| crystal | symmetry | theory | result | measured |
|---|---|---|---|---|
| tetragonal ZnAlON | I41md | r2SCANh, of the electrons alone, at long wavelengths | birefringence 0.010; refractive index 2.131 | - |
| AlB3O6 | Pnma | r2SCAN, of the electrons alone, at long wavelengths | birefringence 0.059; refractive index 1.569 | - |
| TiGeO4 | Cmmm | r2SCAN, of the electrons alone, at long wavelengths | birefringence 0.267; refractive index 2.319 | - |
| monoclinic silica (SiO2) | Cc | r2SCAN, of the electrons alone, at long wavelengths | birefringence 0.001 | size of the birefringence 0.004 (tridymite (monoclinic), at 589 nm) |